Computed values

## Ir(CH₂CH)(C₂H₄) adsorbed on the Ir (100) facet
rev-vdW-DF2 results
shortest Ir-Ir bond length at the adsorbate/surface interface: 2.51 Å
nearest surface Ir distance from adsorbate C: 2.07 Å
largest Ir-C bond length inside the adsorbate: 2.14 Å
r_max(C–C), adsorbate-internal bonds: 1.48 Å

## IrF₆(ads) on (Al,Ir)-terminated IrAl(110) with H preadsorbed at 7.8 nm⁻², slab area 1.02 × 10⁻¹⁴ cm² per cell
rev-vdW-DF2 results
remark: the layer rearranges into a higher form than its reference, and a lower one may exist; an adsorbed state may be short-lived
shortest Ir-Ir bond length at the adsorbate/surface interface: 2.71 Å
nearest surface Al distance from adsorbate F: 1.74 Å
largest Ir-F bond length inside the adsorbate: 2.29 Å